Simulation summary

(101)-oriented alpha-cristobalite SiO2 with 4.9 Q3 Si-OH surface sites per nm², band of the symmetric C-H stretch of CH2 bonded to two C (mixed with the C-H stretch of CH2 bonded to two C; one mode per cell) at the reacting site after the step O-H* + Ir(MeCp)(chd) → O-Ir(chd)* + MeCpH (chd = 1,3-cyclohexadiene), 1.6 nm² cell / DFT (PBEsol) (remark: not checked against measurements; the product may have lower forms; rough, from few k-points) / sum of the two in-plane components of the infrared intensity per cell 16 km/mol